crystal, symmetry, functional, result
C7H5Sb, Pc, r2SCAN+D3(BJ), mass per unit volume 2.066 g/cm3; mean nearest-neighbor separation 1.188 Å; lattice parameter a 3.986 Å; unit cell dimension b 5.761 Å; unit cell dimension c 15.16 Å; β (conventional cell) 103.1 degrees
BaCaSeTe, R3m, HSE06, mass per unit volume 4.643 g/cm3; mean nearest-neighbor separation 3.169 Å; lattice parameter a 4.586 Å; unit cell dimension c 22.62 Å; mean Ca-site bond distance (CN = 6) 3.148 Å